Computed values

Task: estimate the DFT-r2SCAN result for Y3Ni2Au in P4/mmm, No. 123.
Answer: calculated electronic band gap Eg with SOC included 0.00 eV

Q: What does DFT-r2SCAN give for Y4Rh7Sn6 in Im-3m, No. 229?
A: The calculated electronic band gap Eg with SOC included is 0.00 eV.

Task: estimate the r2SCAN+rVV10 result for Sr2Mg3Bi4 in Cmce, No. 64.
Answer: calculated electronic band gap Eg with SOC included 0.00 eV

Task: estimate the DFT-r2SCAN result for Hf8Si in I4/mmm, No. 139.
Answer: calculated electronic band gap Eg with SOC included 0.00 eV

Task: estimate the DFT-HSE06 result for NaTlSn2Se4 in P2/m, No. 10.
Answer: calculated electronic band gap Eg with SOC included 0.00 eV

Task: estimate the DFT-r2SCAN result for LaPd2Au2Zn in Cmmm, No. 65.
Answer: calculated electronic band gap Eg with SOC included 0.00 eV

Task: estimate the DFT-r2SCAN result for Ag3AuIn in Pnma.
Answer: calculated electronic band gap Eg with SOC included 0.00 eV

Q: What does DFT-r2SCAN give for Hf3ZrIn2C2 in P3m1, No. 156?
A: The calculated electronic band gap Eg with SOC included is 0.00 eV.

Task: estimate the r2SCAN+rVV10 result for RbYbInSe3 in Cmcm, No. 63.
Answer: calculated electronic band gap Eg with SOC included 0.00 eV

Task: estimate the DFT-r2SCAN result for Ti6PdPt in Pm-3, No. 200.
Answer: calculated electronic band gap Eg with SOC included 0.00 eV

Q: What does DFT-r2SCAN give for LaIrGe in P6_3/mmc, No. 194?
A: The calculated electronic band gap Eg with SOC included is 0.00 eV.
As measured, LaIrGe (tI12 (LaPtSi), I41md) has a band gap of 0 eV (a metal, no gap).

Task: estimate the DFT-r2SCAN result for LaPdSnGe in Cmcm, No. 63.
Answer: calculated electronic band gap Eg with SOC included 0.00 eV

Q: What does DFT-HSE06 give for Au4In2BiSb in I4/mmm, No. 139?
A: The calculated electronic band gap Eg with SOC included is 0.00 eV.

Q: What does DFT-HSE06 give for Y5RhTe4 in I4/mmm, No. 139?
A: The calculated electronic band gap Eg with SOC included is 0.00 eV.

Task: estimate the DFT-r2SCAN result for Ta4CoB in P4/mcc, No. 124.
Answer: calculated electronic band gap Eg with SOC included 0.00 eV

Q: What does r2SCAN+rVV10 give for La6Ge2SbSe3 in C2/m, No. 12?
A: The calculated electronic band gap Eg with SOC included is 0.00 eV.